(110)-oriented silicon with hydrogen surface termination outside the reaction site, band of the Si-B stretch of BH2 bonded to Si (mixed with the motion of the slab's own bonds; one mode per cell) at the reacting site after the step BH3(g) → BH2* + H* (at two bonded surface atoms (bare Si and bare Si)), cell covering 1.3 square nanometres
functional: rev-vdW-DF2
remark: the product may have lower forms
bond length averaged over the stretching bonds: 1.969 Å

gaseous ZrCl3(OSiH3), name: trichloro(siloxo)zirconium
functional: binary-encounter-Bethe (BEB) theory on Hartree-Fock orbitals with an ωB97M-V threshold
remark: not checked against measurements; Hartree-Fock's electronic state may differ from DFT's
peak total electron-impact ionisation cross-section: 17.3 Å²
electron energy at the ionization cross section maximum: 74 eV

corundum (alumina), H in an interstitial position (Hᵢ), defect charge +1, concentration 1e20 cm⁻³, carrier-phonon scattering not included
functional: r²SCAN + T-matrix and Boltzmann transport
remark: this method missed its lab check on dopants that give free carriers; the defect's scattering is probably a little low
phonon thermal conductivity normal to the c-axis at 300 K: 35.9 W/m-K
κL ∥ c at 300 K: 37.2 W/m-K

interfacial boron interstitial in coincidence-matched CoSi₂(111)/Ti(0001) with the CoSi₂ slab terminated by Si, one solute per 0.86 nm² of interface, lattice-matched at 7:12 surface cells with a 10.9° twist, mismatch strain of -2.2% and -2.2% taken up by Ti
functional: DFT (r2SCAN)
remark: not checked against measurements; an idealized interface, with no sites tried inside the Ti; the partner has distorted; the host has moments that may be an artifact; the interface was relaxed in a higher electronic state
segregation energy at the most stable site, relative to an interstitial site in bulk CoSi₂ (negative = favourable): -3.50 eV